Computed values

We ran HISS on Re substituting for Nb in wolframite-type ScNbO4 (P2/c) (25% Re) and found that its calculated electronic gap between occupied and empty levels is 2.629 eV, its net spin magnetisation per cell is 2 Bohr magnetons and its largest single-site spin moment (m_max) is 1.088 Bohr magnetons. When Ag substituting for Cu in CuAl7 (P4/mmm) (1 in 8) is calculated with r²SCAN, the DOS near EF (about ±0.4 eV) is 0.342 states/eV per atom. When the (10-10) surface of La2PdAl6 (P-3m1) (5.2 Å film) is calculated with TASK, the calculated VBM–CBM gap is 0.0 eV. We ran SCAN+rVV10 on a (100) thin film of CaInN (about 11 Å thick (on the ordered crystal's own axes)) and found that its workfunction is 3.2 eV. We ran r²SCAN on zinc substituting for gallium in Ca5Ga2Al (Fmmm) (1 in 8) and found that its unit-cell edge length a is 11.32 Å, its b-axis lattice constant is 11.34 Å, its lattice parameter c is 14.88 Å, its average distance from the impurity site to its closest neighbour is 2.462 Å and its change in average atomic volume is -0.071 %. We ran r²SCAN+SOC on magnesium substituting for bismuth in Zr2BiAs (P63/mmc) (1 in 8) (remark: doubtful: it includes the strain energy of another functional's geometry) and found that its substitutional energy is 2.4 eV. When the (100) surface of ordered PbS0.2Se0.8 (I4/m) (9.6 Å film) is calculated with HSE06, the CBM depth below vacuum is 3.4 eV. When the (010) surface of CaRuGa2 (Pnma) (10.2 Å film) is calculated with HISS, the workfunction is 4.0 eV.